DFT results

| Formula | Space group | Case | Functional | Result |
|---|---|---|---|---|
| orthorhombic UMoO₅ | Pcca, no. 54 | calculated at 300 K | r2SCAN+U | lattice thermal conductivity 7.1 W/(m K); isotopically pure lattice thermal conductivity 7.1 W/(m K); lattice thermal conductivity in 100 nm grains 5.0 W/(m K); lattice thermal diffusivity 3.0 mm²/s; isochoric heat capacity 2.33 MJ/(m³ K); heat capacity weighted anharmonic linewidth percent of frequency 2.0 |
| monoclinic SrSiN₂ | P2₁/c, no. 14 | calculated at 600 K | r2SCAN | lattice thermal conductivity (a) 2.0 W/(m K); lattice thermal conductivity (b) 2.7 W/(m K); lattice thermal conductivity (c) 3.3 W/(m K) |